Cd3Hg3S4Se2 (No. 156), neutral point defect v(Se) (next to 4 Hg), 36 atoms per supercell, pure elements as reference
functional: DFT-LDA
remark: doubtful: it includes the strain energy of another functional's geometry
formation energy: 3.57 eV

CaAl4 (No. 139), point defect La(Ca), substitution level 1/9
functional: BEEF-vdW
substitution energy: -0.87 eV

(110)-oriented IrNiCu2 surface (No. 99), slab thickness = 3.7 Å
functional: hybrid DFT (HSE06)
density of states within about 0.2 eV of the Fermi level: 0.398 states/eV per atom
spin polarisation near the Fermi level: -31.23 %
largest spin moment on one atom: 1.121 μB

(11-20)-oriented MgHgZn2Te4 surface (No. 156), slab thickness = 4.4 Å
functional: hybrid DFT (HSE06)
ionization energy: 6.09 eV

cubic Laves phase PuRh2
functional: MS-PBEl
density of states within about 0.4 eV of the Fermi level: 2.119 states/eV per atom
spin polarisation near the Fermi level: 77.95 %
largest spin moment on one atom: 5.088 μB

Mn5BGe3 (No. 193), neutral point defect B(Mn) (8-fold site), 36 atoms per supercell
functional: DFT (PBEsol)
density of states within about 0.4 eV of the Fermi level: 0.746 states/eV per atom
spin polarisation near the Fermi level: -20.47 %
net spin moment of the cell: 36.81 μB
largest spin moment on one atom: 2.300 μB

NbPtCu, slab cut parallel to the (11-20) plane, ~9 Å thick
functional: v2-sregTM
density of states within about 0.2 eV of the Fermi level: 0.899 states/eV per atom

Cu2Ru3O8 (C2/m)
functional: DFT-LDA
density of states within about 0.4 eV of the Fermi level: 0.671 states/eV per atom
spin polarisation near the Fermi level: -10.82 %
largest spin moment on one atom: 0.723 μB